- α-cristobalite SiO₂(101) slab with single (Q3) silanols at a coverage of 4.9 nm⁻², Sb atom (in ClHSSb; bonded to Cl and S, and to O of the surface) of the adsorbed product of the step O-SbCl2* + H2S → O-SbCl(SH)* + HCl (earlier: SbCl3 binds at O-H and loses Cl as HCl), coverage 0.61 per nm²: PBEsol ΔSCF on r²SCAN+rVV10 geometries (remark: its lab check passed, but had no case like this; its calibration, in a metal, may not carry over; the product may have lower forms; less sure, as electrons probably drifted into a level that the hole pulls down) binding energy Eb of the antimony 3d5/2 level with respect to the vacuum level of the surface without adsorbates (calibrated to one measured line) 536.33 eV